Formula	System	Theory	Remark	Shift of the onset of the O K-edge absorption (relative to the same atom without the defect) [eV]	Shift of the centroid of the O K-edge absorption (relative to the same atom without the defect) [eV]
InGaZnO4 with an amorphous structure	O atom (of a hydroxyl; neighbours Ga at 1.86 Å (which has 5 O), In at 2.17 Å (6 O); H at 1.035 Å; 1.03 Å from the defect) at interstitial H (charge +1; as a hydroxyl; nearest metals Ga at 2.3 Å, Zn at 2.6 Å, In at 2.8 Å, In at 2.9 Å and In at 3.0 Å)	r²SCAN with half a core hole	such values missed their lab check; a learned potential made the glass; includes a lasting rearrangement of the glass	0.95	1.30